Calculations on Zr2Ir3In2 (R-3m) with r²SCAN yield a net magnetization of 0.00 μB per atom.